Computed values

compound  symmetry  theory  formation energy [eV/atom]
IPSr<sub>2</sub>  R-3m, no. 166  r²SCAN  -1.68